{"compound": "free-standing (101) slab of polar orthorhombic (Pca21) HfO2 with 8 cation layers", "system": "c-axis polarization, 3 HCl added to each side of the slab, in-plane cell area 36 Å²", "method": "r2SCAN+rVV10", "remark": "not checked against measurements; includes the effect of the field from its faces' net charge; it may have no barrier to the lower form; only metastable", "surface excess energy per unit area relative to the parent crystal and gaseous HCl at 0 K, averaged over both sides [J/m2]": 0.194, "energy above the monoclinic bulk (space group P21/c), with HCl referenced to the free molecule at 0 K [meV per cation]": 100.0, "ΔE above the lowest-energy configuration found for the same film [meV per cation]": 117}
{"compound": "free-standing (100) slab of polar orthorhombic (Pca21) Hf0.5Zr0.5O2 with 6 cation layers", "system": "alternating hafnium and zirconium planes, polar c axis, lattice relaxed in the film plane, areas taken as cut, both faces bare and named by the polarization as cut", "method": "one-shot HSE06 on r2SCAN+rVV10 orbitals and geometries", "remark": "not checked against measurements; the film left that phase as it relaxed, and what it became depends on the search", "surface excess energy per unit area relative to the parent crystal, averaged over both sides [J/m2]": 0.864, "energy with respect to the bulk monoclinic (P21/c) phase [meV per cation]": 295.3}